Computed values

ordered InP0.5Sb0.5 (space group R3m) (+1.5% axial strain in the [0001] direction) was studied in DFT-PBEsol, where its DOS within ~0.2 eV of EF equals 0.051 states/eV per atom, its total energy per atom referenced to zero strain equals 1.532 meV per atom and its longitudinal stress in uniaxial tension (+) or compression (−) equals 1.284 GPa.
SnZrHfS6 (space group P3m1) was studied in SCAN, where its DOS within ~0.2 eV of EF equals 0.358 states/eV per atom.
Within TPSS, TiNiSi2 (space group P4/mmm) is found to have a DOS within ~0.2 eV of EF of 0.460 states/eV per atom.
Within DFT (LDA), HfAlGeN (space group P-6m2) (under 1.5 GPa pressure) is found to have a DOS within ~0.2 eV of EF of 0.220 states/eV per atom.
CoAl (space group P4/nmm) was studied in DFT-PBEsol, where its DOS within ~0.2 eV of EF equals 0.850 states/eV per atom, its average Fermi velocity equals 2.668 10⁵ m/s, its spin polarisation in the vicinity of the Fermi level equals -37.48 % and its maximum local spin moment equals 1.050 Bohr magnetons.
Within DFT-PBEsol, CoRu (space group C2/m) is found to have a DOS within ~0.2 eV of EF of 1.289 states/eV per atom, an average Fermi velocity of 3.090 10⁵ m/s, a spin polarisation in the vicinity of the Fermi level of 8.74 % and a maximum local spin moment of 0.970 Bohr magnetons.
Within DFT-PBEsol, Nb2TaHfN4 (space group P2/m) (under 10 GPa pressure) is found to have a DOS within ~0.2 eV of EF of 0.379 states/eV per atom.
Within DFT-PBEsol, Zn2AgAu (space group Fm-3m) is found to have a DOS within ~0.2 eV of EF of 0.235 states/eV per atom and an average Fermi velocity of 14.30 10⁵ m/s.
NiCoGeSi (space group Pmc21) was studied in DFT-PBEsol, where its DOS within ~0.2 eV of EF equals 0.348 states/eV per atom.
Within DFT-r2SCAN, PtAg3 (space group Pm-3m) (+1.5% (001) biaxial strain) (remark: doubtful) is found to have a DOS within ~0.2 eV of EF of 0.251 states/eV per atom.
Within PW91, Ni2GeSi (space group Pmn21) (+2% uniaxial strain along [010], other dimensions held) is found to have a DOS within ~0.2 eV of EF of 0.299 states/eV per atom.
Within DFT-PBE, PtPdSe4 (space group P2/m) is found to have a DOS within ~0.2 eV of EF of 0.348 states/eV per atom.
GeTaCSn (space group P3m1) was studied in DFT-PBEsol, where its DOS within ~0.2 eV of EF equals 0.501 states/eV per atom and its average Fermi velocity equals 4.440 10⁵ m/s.
SbGe2BiSe5 (space group P3m1) was studied in DFT-PBEsol, where its DOS within ~0.2 eV of EF equals 0.126 states/eV per atom.
MoSi2C3 (space group Imm2) was studied in DFT-PBE, where its DOS within ~0.2 eV of EF equals 0.463 states/eV per atom.
MnCrSe2 (space group P4/mmm) was studied in WC, where its DOS within ~0.2 eV of EF equals 0.484 states/eV per atom, its average Fermi velocity equals 5.512 10⁵ m/s, its spin polarisation in the vicinity of the Fermi level equals 35.04 % and its maximum local spin moment equals 4.216 Bohr magnetons.
ordered Sn0.4Si0.6 (space group Imm2) (+2.25% shear deformation between [100] and [001]) was studied in DFT-r2SCAN, where its DOS within ~0.2 eV of EF equals 0.050 states/eV per atom.
Within r²SCAN+D3(BJ), PbI4 (plumbic iodide) (space group P-43m) is found to have a DOS within ~0.2 eV of EF of 0.744 states/eV per atom.
Within DFT (LDA), ordered Ga0.5Al0.5Sb (space group Cm) (+2% (001) biaxial strain) is found to have a DOS within ~0.2 eV of EF of 0.408 states/eV per atom.
RhCuAs (space group P-62m) was studied in WC, where its DOS within ~0.2 eV of EF equals 0.456 states/eV per atom.
SiGa (space group I-4m2) was studied in DFT-PBE, where its DOS within ~0.2 eV of EF equals 0.450 states/eV per atom and its average Fermi velocity equals 11.29 10⁵ m/s.
Within DFT-PBE, FeMnB2 (space group P21/m) (-0.5% (001) biaxial strain) is found to have a DOS within ~0.2 eV of EF of 0.449 states/eV per atom, a spin polarisation in the vicinity of the Fermi level of -56.80 % and a maximum local spin moment of 1.831 Bohr magnetons.
Sn3PbCo3Mn (space group R3) was studied in DFT-r2SCAN, where its DOS within ~0.2 eV of EF equals 0.572 states/eV per atom, its spin polarisation in the vicinity of the Fermi level equals -34.49 % and its maximum local spin moment equals 3.427 Bohr magnetons.
SnSi4C3Ge2 (space group R3m) was studied in DFT-PBEsol, where its DOS within ~0.2 eV of EF equals 0.164 states/eV per atom.
PbAlMn (space group P4/nmm) was studied in DFT (LDA), where its DOS within ~0.2 eV of EF equals 0.684 states/eV per atom, its spin polarisation in the vicinity of the Fermi level equals -23.23 % and its maximum local spin moment equals 2.022 Bohr magnetons.
Within DFT (LDA), MnP-type nickel monosilicide (+1.2% (001) biaxial strain) is found to have a DOS within ~0.2 eV of EF of 0.245 states/eV per atom, a total energy per atom referenced to zero strain of 3.184 meV per atom and a mean in-plane stress (negative in compression) of 3.623 GPa.
famatinite Cu3SbS4 (space group I-42m) (-0.75% biaxial strain in the (001) plane) was studied in DFT-PBEsol (remark: doubtful), where its DOS within ~0.2 eV of EF equals 0.236 states/eV per atom.
AlW2Mo3 (space group Pm) (+1% biaxial strain in the (100) plane) was studied in DFT-r2SCAN, where its DOS within ~0.2 eV of EF equals 0.520 states/eV per atom, its total energy per atom referenced to zero strain equals 4.332 meV per atom and its mean in-plane stress (negative in compression) equals 4.504 GPa.
CsCl-type MnNi was studied in rSCAN, where its DOS within ~0.2 eV of EF equals 0.543 states/eV per atom, its average Fermi velocity equals 4.524 10⁵ m/s, its spin polarisation in the vicinity of the Fermi level equals -44.43 % and its maximum local spin moment equals 3.765 Bohr magnetons.
Zn5Sn (space group R32) was studied in DFT-PBEsol, where its DOS within ~0.2 eV of EF equals 0.265 states/eV per atom.
Within DFT (LDA), B33 NiZr (space group Cmcm) (under 5 GPa pressure) is found to have a DOS within ~0.2 eV of EF of 0.701 states/eV per atom and an average Fermi velocity of 3.221 10⁵ m/s.
When FeNi3 (Pm-3m) is measured, the ordered moment is 2.97 μB (Cu3Au type, for Fe, ordered, neutron diffraction). L12 FeNi3 was studied in LAK, where its DOS within ~0.2 eV of EF equals 0.501 states/eV per atom, its average Fermi velocity equals 4.222 10⁵ m/s, its spin polarisation in the vicinity of the Fermi level equals -50.64 % and its maximum local spin moment equals 3.284 Bohr magnetons.